[r2SCAN+rVV10] orthorhombic CdHgSeTe (I2_12_12_1, #24): K_0 = 48 GPa
[DFT (r2SCAN)] tetragonal Ge2Sr3 (P4/mbm, #127): K_0 = 33 GPa
[r2SCAN+rVV10] monoclinic AsO3Sb (Cc, #9): K_0 = 17 GPa
[r2SCAN+rVV10] triclinic O11P4Ru (P-1, #2): K_0 = 37 GPa
[DFT (r2SCAN)] hexagonal N3Sc4Si (P6_3/mmc, #194): K_0 = 165 GPa
[DFT (r2SCAN)] La16MnIr7O48 (P-1): K_0 = 80 GPa
[DFT (r2SCAN)] rhombohedral La6Os3Ru13Th2 (R-3m, #166): K_0 = 161 GPa
[DFT (r2SCAN)] orthorhombic HfMnSi (Pnma, #62): K_0 = 138 GPa
[DFT (r2SCAN)] orthorhombic Ni5Pd4 (Immm, #71): K_0 = 183 GPa
[DFT (r2SCAN)] monoclinic MoN5Ti3 (Cm, #8): K_0 = 252 GPa
[DFT (PBEsol)] monoclinic Li2Mg2Mo3O8 (Cm, #8): K_0 = 161 GPa
[DFT (r2SCAN)] orthorhombic NbRuSi2 (Pnnm, #58): K_0 = 215 GPa
[r2SCAN+U+rVV10] Ti2Sn2F15 (P1): K_0 = 16 GPa
[r2SCAN+rVV10] Lu6Mg3O2N2Se6F2 (P-1): K_0 = 96 GPa
[r2SCAN+U] FeAl(AsO4)2 (C2/m): K_0 = 107 GPa
[r2SCAN+rVV10] cubic MgSe8Zn7 (F-43m, #216): K_0 = 65 GPa
[DFT (r2SCAN)] CoNiBeSi (P21): K_0 = 200 GPa
[DFT (r2SCAN)] rhombohedral Ba2FP (R-3m, #166): K_0 = 31 GPa
[DFT (r2SCAN)] LiCo3Al4 (Im-3m): K_0 = 145 GPa
[DFT (r2SCAN)] NaGeB3O7 (Pna21): K_0 = 15 GPa
[DFT (r2SCAN)] tetragonal Pt9Sc10 (I4/m, #87): K_0 = 135 GPa
[DFT (r2SCAN)] HfMoN3 (Cmcm): K_0 = 299 GPa
[r2SCAN+rVV10] tetragonal BaBeTe2 (I4/mcm, #140): K_0 = 43 GPa
[DFT (r2SCAN)] rhombohedral Ir3Se6Te2 (R-3, #148): K_0 = 85 GPa